| crystal | symmetry | functional | result |
|---|---|---|---|
| orthorhombic Ca$_6$Ni$_2$Cu | Immm | r2SCAN meta-GGA | intensity reflection coefficient at 450 nm 55 %; intensity reflection coefficient at 550 nm 57 %; intensity reflection coefficient at 633 nm 61 %; intensity reflection coefficient at 650 nm 62 % |
| orthorhombic Ba$_2$Pt$_3$In$_5$ | Ibam | r2SCAN meta-GGA | electric field gradient V$_{zz}$ at Ba 3.50 ×10²¹ V/m²; asymmetry parameter of the electric field gradient at Ba 0.39; modulus of the barium nuclear quadrupole coupling e²Qq/h 20.0 MHz; highest Ba NQR frequency 10.2 MHz |
| CaIrN | P42/mmc | r2SCAN meta-GGA | DOS at E$_F$ 0.29 per eV per atom |
| monoclinic Sr$_2$Cu$_2$S$_3$ | C2/m | r2SCAN meta-GGA | effective mass of holes in the b direction 0.63 mₑ; m$_h$* (6° from a) 1.0 mₑ; effective hole mass along a direction tilted 6° from the normal to the a–b plane 8.1 mₑ |
| tetragonal CaNiAgGe | P4/nmm | r2SCAN meta-GGA | resistivity–mean free path product along the worst axis 20.3 ×10⁻¹⁶ Ω m² |
| LiNbO3-type nickel titanium oxide | - | r2SCAN+U | elastic tensor component C$_{11}$ 334 GPa; elastic tensor component C$_{12}$ 148 GPa; elastic tensor component C$_{13}$ 133 GPa; elastic tensor component C$_{33}$ 295 GPa; elastic tensor component C$_{44}$ 76.5 GPa; elastic tensor component C$_{14}$ 8.9 GPa |
| triclinic C$_{16}$H$_{18}$ClNO$_3$ | P-1 | HSE06 hybrid DFT | theoretical band gap E$_g$ 1.90 eV |
| cubic NaCu$_3$TiSe$_4$ | P-43m | r2SCAN with spin–orbit coupling | r2SCAN-calculated gap including spin-orbit effects 1.56 eV |
| orthorhombic Rb$_2$CrTiS$_4$ | Fddd | r2SCAN+rVV10 | electron DOS mass m$_{de}$ 1.9 mₑ; effective density of states at the conduction band edge at 300 K 6.4e+19 per cm³; splitting between the lowest CB and the next like-spin CB 0.15 eV; energy of the opposite-spin conduction band minimum above the CBM 0.40 eV; effective hole mass 6.6 mₑ; DOS effective mass m*$_{DOS}$ (holes) 5.9 mₑ |
| triclinic C$_{12}$H$_6$F$_2$N$_2$O$_2$ | P-1 | r2SCAN+rVV10 | shortest H–N distance 1.02 Å; shortest C–H distance 1.08 Å; shortest C–N distance 1.16 Å; shortest C–F distance 1.34 Å; C–C nearest-neighbor distance 1.37 Å; shortest C–O distance 1.38 Å |
| delafossite AgScO2 | R-3m | r2SCAN meta-GGA | linear pressure coefficient of E$_g$ 8.6 meV/GPa; theoretical ∂E$_g$/∂(ln V) -1.14 eV; theoretical volume deformation potential of the minimum direct band gap 1.74 eV; bulk modulus 133 GPa |
| Sc5Hf5Si6 | Amm2 | r2SCAN meta-GGA | Fermi-level density of states g(E$_F$) in the presence of SOC 0.72 per eV per atom; atomisation energy per atom including spin-orbit effects 5.64 eV atom⁻¹ |
| C18H10Cl2N2O2 | P-1 | r2SCAN+rVV10 | mean Bader atomic volume of carbon 9.5 Å³; mean Bader atomic volume of hydrogen 5.2 Å³; mean Bader atomic volume of oxygen 17.1 Å³; mean Bader atomic volume of nitrogen 13.2 Å³; mean Bader atomic volume of chlorine 29.4 Å³ |
| tetragonal Ag$_2$AuIn | I4/mmm | r2SCAN meta-GGA | bare conduction-electron plasma energy E$_p$ 8.31 eV; lowest bare plasma energy over all polarisations 7.39 eV; quasi-static Q$_{LSPR}$ (−ε$_1$/ε$_2$) at 633 nm 1.4; opaque-surface solar absorptance α$_{sol}$ 17 %; light transmittance τ$_v$ of a 10 nm layer 26 %; width of the energy range where the principal components of Re ε differ in sign 0.00 eV |
| monoclinic TlPb$_2$BrCl$_4$ | C2/m | r2SCAN+rVV10 | modulus of the bromine nuclear quadrupole coupling e²Qq/h 122 MHz; highest Br NQR frequency 62.0 MHz |
| trigonal K$_3$CaMn$_2$Br$_9$ | P-3m1 | r2SCAN+U+rVV10 | volume 31.6 Å³/atom |
| tetragonal Sr$_2$Cu$_3$O$_4$Cl$_2$ | I4/mmm | r2SCAN+U | saturation magnetic polarisation J$_s$ 0.062 T |
| tetragonal MoFe$_2$Ni$_9$ | P4/mmm | r2SCAN meta-GGA | DOS at E$_F$ 0.65 per eV per atom |
| orthorhombic Ti$_4$VCo$_3$ | Pmmm | r2SCAN meta-GGA | shortest Ti–Co distance 2.57 Å; shortest Ti–V distance 2.62 Å |
| KZnAs | P63/mmc | r2SCAN+rVV10 | in-plane electron effective mass m*$_{ab}$ 0.074 mₑ; electron effective mass along c 0.34 mₑ |
| hexagonal Ca$_4$Cu$_3$Zn$_2$As$_5$ | P6$_3$/mmc | r2SCAN meta-GGA | mean Bader atomic volume of calcium 13.7 Å³; mean Bader atomic volume of copper 17.1 Å³; mean Bader atomic volume of zinc 15.2 Å³; mean Bader atomic volume of arsenic 29.2 Å³ |
| triclinic C$_{15}$H$_{15}$F$_2$N$_3$O$_4$S | P-1 | r2SCAN+rVV10 | formation energy -0.28 eV atom⁻¹ |
| trigonal Ta$_2$Nb$_3$Mo$_4$ | P-3m1 | r2SCAN meta-GGA | DOS at E$_F$ 0.63 per eV per atom |
| trigonal Li$_6$HfZr$_2$N$_6$ | P-31m | HSE06 hybrid DFT | theoretical direct gap E$_g$^dir 3.44 eV; theoretical SOC-corrected band gap 2.78 eV; theoretical direct band gap with SOC 3.44 eV |
| tetragonal Ca$_5$In$_4$Al | P4/mmm | r2SCAN meta-GGA | ħω_p 5.83 eV; root-mean-square Fermi velocity 9.38 ×10⁵ m/s; resistivity–mean free path product (ρλ) 14.0 ×10⁻¹⁶ Ω m²; plasma frequency along the direction where it is lowest 5.64 eV; Drude plasma energy (maximum over directions) 5.92 eV; resistivity–mean free path product along the best axis 13.1 ×10⁻¹⁶ Ω m² |
| triclinic C$_9$H$_6$N$_2$OS$_2$ | P-1 | r2SCAN with spin–orbit coupling | r2SCAN-calculated gap including spin-orbit effects 1.93 eV |
| monoclinic CuAlGe$_2$S$_6$ | C2/c | r2SCAN meta-GGA | effective hole mass along a direction tilted 15° from the normal to the b–c plane 1.2 mₑ; effective mass of holes in the b direction 1.5 mₑ; m$_h$* (15° from c) 11 mₑ |
| Cu11Mn13O32 | C2/m | HSE06 hybrid DFT | theoretical single-spin-channel band gap 2.51 eV |
| monoclinic K$_2$LiUSe$_4$ | P2/m | r2SCAN+rVV10 | electron effective mass along the b axis 3.5 mₑ; electron mass 8° off the a-axis 16 mₑ |
| InNbF6 | R-3m | r2SCAN meta-GGA | in-plane electron effective mass m*$_{ab}$ 24 mₑ; electron effective mass along c 24 mₑ |
| tetragonal La$_2$Ni$_3$CuSi$_4$ | P-4m2 | r2SCAN meta-GGA | width of the energy range where the principal components of Re ε differ in sign 0.00 eV; mean imaginary part of the interband dielectric function from 800 to 2500 nm 28 |
| monoclinic NaTlRuBr$_6$ | C2 | r2SCAN+rVV10 | CBM effective mass 11.00 mₑ |